DFT results

According to PBEsol, atomic B_ads on the (111) face of copper (Cu) [Fm-3m, No. 225] (non-reconstructed (557) vicinal, terraces 12.4 Å across bounded by close-packed type-A steps (square-faceted risers), B line density 1 per 7.6 Å of step) (remark: the same calculation in r2SCAN+rVV10 missed its lab check) has a step binding energy (most stable step site vs. most stable terrace site, positive if the step is favored) of 1.17 eV, a shift in step-edge energy per unit length for terrace-to-step transfer of boron of -154 meV/Å, a log₁₀(θ_step/θ_terrace) for the most favorable step and terrace sites in the dilute Boltzmann limit at 25 °C of 19.8, a log₁₀(θ_step/θ_terrace) for the most favorable step and terrace sites in the dilute Boltzmann limit at 200 °C of 12.5 and a log₁₀(θ_step/θ_terrace) for the most favorable step and terrace sites in the dilute Boltzmann limit at 400 °C of 8.8.

According to RPBE, a Rh_Fe center in bcc elemental iron (remark: this method missed its lab check) has a defect relaxation volume of 6.6 Å^3, a dE_f/dε for biaxial strain in the (110) plane, tension positive of -81 meV/% and a dE_f/dε (uniaxial stress ∥ [100], tensile ε > 0) of -22 meV/%.

According to ωB97X-D3(BJ), gaseous LaCl3(CO)⁺ (doublet, cation of: carbonyltrichlorolanthanum) has a minimum La–Cl distance between central atom and ligand of 2.506 Å, a maximum La–Cl distance (central atom to ligand) of 2.691 Å, an interatomic distance d(La-C) of 2.854 Å, a smallest C–La–Cl bond angle of 77 deg, a max. bond angle C-La-Cl of 135 deg and a min ∠Cl-La-Cl of 58 deg.

At the r²SCAN+rVV10 level, a shorted capacitor of polar (Pca21) Hf0.5Zr0.5O2 (001) between Ti-ended TiN(111) electrodes (8 cation planes thick, ordered alloy, rock-salt TiN strained to fit the film, abrupt single-domain model, polarization counted from cubic fluorite, with Sc in place of all the outermost cations and 1/2 O removed for each outermost cation at its top interface, polarized toward the top interface, at the interface that the polarization points toward) (remark: not checked against measurements; the film became distorted at an interface; the film reconstructed here) shows an areal density of O(film)–Ti(electrode) contacts of 11.4 per nm², a closest O(film)···Ti(electrode) contact of 2.07 Å, a mean interfacial bond length between film O and electrode Ti of 2.14 Å, an areal density of Sc(film)–Ti(electrode) contacts of 26.5 per nm², a closest Sc(film)···Ti(electrode) contact of 2.95 Å and a mean interfacial bond length between film Sc and electrode Ti of 3.37 Å.

According to r2SCAN, the Va_O-Ca_Hf complex in monoclinic hafnium(IV) oxide [P21/c, No. 14] (0 charge state, on the oxygen site with 3 hafnium neighbors between 2.04 and 2.14 Å) (remark: such values missed their lab check) has an initial-state ΔE_B(O 1s) w.r.t. perfect crystal (one atom at r = 3.1 Å from defect center, 2nd highest value of 3 site types at this r) of 0.27 eV, an initial-state O 1s ΔBE referenced to the defect-free host (1 atom, distance to defect center 3.1 Å, algebraic maximum over 3 nonequivalent sites at that distance) of 0.59 eV, a ΔE_B(O 1s) relative to the perfect crystal (initial state, mean of 2 atoms 3.2 Å from the defect centre) of -0.48 eV, an O 1s XPS binding energy shift from the pristine host (initial-state approximation, one atom 3.3 Å away from the defect center) of 0.05 eV, an O 1s XPS binding energy shift from the pristine host (initial-state approximation, one atom 4.1 Å away from the defect center) of 0.06 eV and an O 1s XPS binding energy shift from the pristine host (initial-state approximation, one atom 5.1 Å away from the defect center) of 0.53 eV.

According to HSE06, Al on W's site beside a vacancy of S in free-standing monolayer 2H-WS2 (remark: a lower bound, as the guest's own compounds aren't counted; not checked against measurements) has a ΔE_f, neutral charge state, W-rich, Al supplied by fcc Al of 3.74 eV and a ΔE_f, neutral charge state, S-rich, Al supplied by fcc Al of 2.36 eV.

According to PBEsol ΔSCF on r²SCAN geometries, the Mg_Cu-Mg_Cu complex in red copper oxide (Cu2O) [Pn-3m, No. 224] (charge +2, atom: Cu with 2 O at 2.05 to 2.08 Å and 4 Cu at 2.31 to 2.55 Å, part of the defect) (remark: such values missed their lab check, which had only other elements) has a Cu 2p binding energy shift with respect to the pristine bulk of 0.88 eV.

According to r²SCAN+rVV10, the band of the Si-N stretch of N bonded to two C and Si (mixed with the N-C stretch of CH3 bonded to N; N-C stretch of CH2 bonded to C and N; one mode per cell) at the reacting site after the step Si-H* + Hf(NEtMe)4 → Si-NEtMe* + HfH(NEtMe)3 on hydrogen-terminated silicon (100)-(2×1) with one hydrogen atom at each end of every dimer (cell covering 1.2 square nanometres) (remark: the product may have lower forms) has a harmonic frequency ω of 686 cm-1 and a harmonic vibrational frequency upon H-to-D isotopic substitution of 623 cm-1.

According to rev-vdW-DF2, the band of the antisymmetric deformation of CH3 bonded to Mo and Si (the higher in wavenumber of 2 such; 2 modes per cell) at the reacting site before the step F* + SiMe3* → SiMe3F (earlier: SiMe3F dissociates at its bond to F) on bare Mo(110) (1.1 nm² cell) (remark: not checked against measurements) has an infrared band strength per cell for out-of-plane polarisation of 0.2 km/mol.

According to PBE0-D3(BJ)//ωB97X-D3(BJ), gaseous Ru(NH2)2Cl2 has a relative energy of the triplet state (singlet taken as zero) of 25.9 kJ/mol.

At the r2SCAN level, (11-20) cleavage of molybdenum monophosphide (MoP) [P-6m2, No. 187] (WC structure, interlayer spacing of 1.62 Å at the cut, mixed Mo/P termination on both faces) shows a number of broken bonds per unit area of 22.4 per nm² and an elastic stiffness C′_33 (x′_3 along the plane normal) of 366 GPa.

According to r²SCAN+rVV10, 4H-SiC(000-1) with one H per top C atom, after an uptake of 3.1 HCl nm⁻² (simulation cell with a 0.98 nm² cross-section parallel to the surface) (remark: a rebuilt layer, which a real surface needn't reach; on the hexagonally stacked one of this polytype's two terraces) has a broken back-bond count per simulation cell of 3.